Calculated properties

Within WC, a (0 1 0)-oriented surface of Al2MoTi (space group Imm2) (film thickness 12.6 Å) (remark: doubtful: it includes the strain energy of another functional's geometry) is found to have a surface energy of 2.08 J/m². Within HSE06, a (3 1 1)-oriented surface of L12 Rh3Sc (film thickness 5.8 Å) (remark: doubtful: it includes the strain energy of another functional's geometry) is found to have a surface energy of 2.33 J/m². The (100) surface of Ag2Cu3 (space group P4/mmm) (6.9 Å film) was studied in HSE06 (remark: doubtful: it includes the strain energy of another functional's geometry), where its surface energy equals 1.11 J/m². A (11-20)-oriented surface of Ag2Au3In4 (space group P3m1) (film thickness 9.0 Å) was studied in HSEsol (remark: doubtful: it includes the strain energy of another functional's geometry), where its surface energy equals 0.81 J/m². Within HISS, a (0 1 0)-oriented surface of Si3Ti2V (space group Amm2) (film thickness 3.7 Å) (remark: doubtful: it includes the strain energy of another functional's geometry) is found to have a surface energy of 2.51 J/m². A (1 1 0)-oriented surface of Co3MoTi4 (space group P4/mmm) (film thickness 10.7 Å) was studied in vdW-DF-C09 (remark: doubtful: it includes the strain energy of another functional's geometry), where its surface energy equals 2.54 J/m². Within SevenNet-l3i5 (machine-learned potential), a (1 1 0)-oriented surface of CaF6Tc (space group Fm-3m) (film thickness 8.8 Å) is found to have a surface energy of 0.58 J/m². A (0 0 1)-oriented surface of HfO5Y2 (space group Cmcm) (film thickness 16.1 Å) was studied in r²SCAN, where its surface energy equals 1.45 J/m². Within HSE12s, the (100) surface of Y2ScTe2 (space group P4/mbm) (12.0 Å film) (remark: doubtful: it includes the strain energy of another functional's geometry) is found to have a surface energy of 0.80 J/m². Within SG4, a (1 0 0)-oriented surface of Ag5LaZn7 (space group C2) (film thickness 13.7 Å) (remark: doubtful: it includes the strain energy of another functional's geometry) is found to have a surface energy of 1.23 J/m². Within PBEsol, a (10-10)-oriented surface of Se3Sn2Sr (space group P-3m1) (film thickness 14.8 Å) is found to have a surface energy of 0.47 J/m². A (11-20)-oriented surface of AgIn2Ni2 (space group P3m1) (film thickness 6.4 Å) was studied in HSE06 (remark: doubtful: it includes the strain energy of another functional's geometry), where its surface energy equals 1.05 J/m².